DFT results

Q: What does DFT-r2SCAN give for ordered Ba0.5Sr0.5Hf0.5Zr0.5O3 (P2/m, no. 10) (P = 4 GPa)?
A: The harmonic average of the effective mass of holes over crystal directions is 1.259 m₀.

Task: estimate the r²SCAN+rVV10 result for a sheet of VSeTe (+3% uniaxial strain along a shortest lattice vector, other dimensions held) (remark: doubtful).
Answer: harmonic average of the effective mass of holes over crystal directions 0.859 m₀

Q: What does vdW-DF-cx give for 2H-MoTe2 (P63/mmc, no. 194) (uniaxially strained by +1.2% along [1-100])?
A: The harmonic average of the effective mass of holes over crystal directions is 1.290 m₀, the energy relative to the unstrained structure is 1.535 meV per atom and the uniaxial stress (+ tensile, − compressive) is 1.513 GPa.

Task: estimate the DFT-PBE result for ordered AlP0.75As0.25 (Amm2, no. 38).
Answer: harmonic average of the effective mass of holes over crystal directions 0.306 m₀, G_VRH 45.22 GPa, Hill-averaged Young's modulus 113.8 GPa, polycrystalline Poisson's ratio ν (Hill average) 0.259 and estimated Vickers hardness (empirical correlation) 6.829 GPa

Q: What does PBE+U give for WZrLi2O6 (P4/m, no. 83) (remark: doubtful)?
A: The harmonic average of the effective mass of holes over crystal directions is 1.871 m₀.

Task: estimate the optB88-vdW result for InSc2YN4 (R-3m, no. 166) (uniaxially strained by -2.4% along [0001]).
Answer: harmonic average of the effective mass of holes over crystal directions 0.574 m₀

Task: estimate the LAK result for ordered Hf0.5Ti0.5O2 (R-3m, no. 166).
Answer: harmonic average of the effective mass of holes over crystal directions 0.663 m₀

Q: What does r²SCAN+rVV10 give for Co2MgO4 (Pmmn, no. 59) ((100)-plane biaxial strain: -3.6%, cell clamped out of plane) (remark: doubtful)?
A: The harmonic average of the effective mass of holes over crystal directions is 3.018 m₀.

Q: What does DFT-PBEsol give for TaNaS3 (R3c, no. 161)?
A: The harmonic average of the effective mass of holes over crystal directions is 0.799 m₀.

Q: What does DFT-PBEsol give for ordered Mg0.125Zn0.875O (Pm, no. 6) (uniaxially strained by -1% along [001])?
A: The harmonic average of the effective mass of holes over crystal directions is 0.506 m₀.

Task: estimate the GLLB-SC result for Al2GaN3 (Cm, no. 8).
Answer: harmonic average of the effective mass of holes over crystal directions 0.755 m₀

Task: estimate the PBE+D3(BJ) result for AgSbCl4 (C2/m, no. 12) ((100)-plane biaxial strain: +1%) (remark: doubtful).
Answer: harmonic average of the effective mass of holes over crystal directions 2.183 m₀